First-principles data

a-C:H with 36 at.% H (modeled as C96H54), reaction C=C + HF → C(F)-CH of one molecule with one C=C bond, at one 1.35 Å bond picked as typical, with the attacked C bonded to 3 C, and the double bond's other C to 1 H and 2 C at angles of 120° and 124° to the bond, before the molecule comes
functional: r2SCAN+rVV10
remark: the glass is a bond-switching model
Bader charge of the attacked C: -0.13 e
Bader charge of the double bond's other C: 0.10 e